Calculated properties

compound  space group  system  theory  remark  result
wurtzite aluminium nitride  -  substitutional Mg on the Al site adjacent to substitutional Hf on the Al site, charge -1, spin 1/2, about Cs symmetry, nucleus: Al with 4 N at 1.87 to 1.90 Å, 5.27 Å from the atom with the most spin  DFT-HSE06  rough, as it's sensitive to the k-mesh; the isotropic part lacks core polarization  smallest-magnitude principal component of A(²⁷Al) 19.0 MHz; principal ²⁷Al hyperfine coupling of second-largest magnitude 19.4 MHz; ²⁷Al principal hyperfine constant A<sub>ii</sub> (largest in magnitude) 22.1 MHz
NiAl  Pm-3m  randomly placed Ru atoms on Ni sites, 11.8 per 100 lattice sites, or 24% of the Ni sites  DFT-PBEsol  -  Fermi-level DOS per atom 0.44 states/(eV atom)